| Formula | Space group | System | Functional | Remark | Calculated band gap [eV] | expt. |
|---|---|---|---|---|---|---|
| cubic CaZnMn4Se8 | F-43m | - | r²SCAN | not the ground state | 0.00 | - |
| monoclinic PtPdTe4 | P21/c | (010)-oriented surface, film thickness 13.5 Å | PBE | - | 0.00 | - |
| monoclinic silica | Cc | - | PBEsol | - | 6.84 | SiO2 (amorphous, fused silica): band gap 9.0 eV (298 K) |
| monoclinic Nb3WO8 | C2/m | - | rSCAN | - | 0.00 | - |
| HfSnSeS3 | - | 2D form | PBEsol | - | 0.00 | - |
| Si2CGe | P3m1 | (11-20) surface, 7.0 Å film | PBEsol | - | 0.30 | - |
| orthorhombic ordered Ba0.5Sr0.25Ca0.25TiO3 | Imm2 | - | HSEsol | - | 3.40 | - |
| monoclinic MgCd2O3 | Cm | - | PBEsol | - | 0.23 | - |
| orthorhombic ordered Mg0.5Zn0.5O | Pmc21 | (010)-oriented surface, film thickness 22.4 Å | HSE06@PBE | - | 3.45 | Mg0.5Zn0.5O (alloy): band gap 4.5 eV (film, metastable solid solution) |
| CoO8I2 | R-3 | sheet, 1 layer | rev-vdW-DF2 | - | 0.00 | - |
| trigonal ordered LiCl0.5Br0.5 | P3m1 | (11-20)-oriented surface, film thickness 16.0 Å | PBE | - | 5.30 | - |
| orthorhombic InAl2Sb3 | Imm2 | (100)-oriented surface, film thickness 8.9 Å | HSE06@PBE | - | 1.38 | - |
| rock-salt InN | Fm-3m | (001) surface, 4.6 Å film | WC | - | 0.00 | bulk InN (P63mc): band gap 0.69 eV |
| monoclinic Co3NiGe2 | Pm | - | SCAN | - | 0.00 | - |
| cubic rubidium borohydride | F-43m | (001)-oriented surface, film thickness 17.4 Å | PBE | - | 5.64 | - |
| HfO2 | P42/nmc | - | GW (G₀W₀@PBEsol) | - | 6.13 | HfO2 (phase not stated): band gap 6.07 eV |